r2SCAN predicts that orthorhombic Cu4S3 [No. 18] has a compression modulus of 93 GPa.
r2SCAN+rVV10 gives trigonal CsBa4Sr2TiRu4O18 [No. 164] a compression modulus of 75 GPa.
r2SCAN predicts that Sn2Ta2O7 [P2/c] has a compression modulus of 35 GPa.
r2SCAN predicts that rhombohedral UZrN2 [No. 166] has a compression modulus of 230 GPa.
r2SCAN gives rhombohedral BaYHf2N4 [No. 166] a compression modulus of 173 GPa.
r2SCAN+rVV10 gives orthorhombic Sr3BeO4 [No. 62] a compression modulus of 99 GPa.
r2SCAN gives tetragonal TaPd2Cu [No. 139] a compression modulus of 219 GPa.
r2SCAN+rVV10 gives rhombohedral W3Te3Se [No. 148] a compression modulus of 38 GPa.
r2SCAN predicts that trigonal ScGa2Al [No. 164] has a compression modulus of 87 GPa.
r2SCAN+rVV10 gives rhombohedral TlIn2Ga2O6(AsO4) [No. 148] a compression modulus of 160 GPa.
r2SCAN gives tetragonal KIr4Zn2As2 [No. 123] a compression modulus of 76 GPa.
r2SCAN+rVV10 predicts that monoclinic Sr3Zn2As2S2 [No. 15] has a compression modulus of 54 GPa.
r2SCAN+rVV10 gives orthorhombic BaGa4Se7 [No. 31] a compression modulus of 34 GPa.
r2SCAN gives Rh7Au5Be10 [Amm2] a compression modulus of 192 GPa.
PBEsol predicts that Hf3GaB3Bi2 [P321] has a compression modulus of 72 GPa.
r2SCAN predicts that trigonal Ni2AlSi2 [No. 164] has a compression modulus of 170 GPa.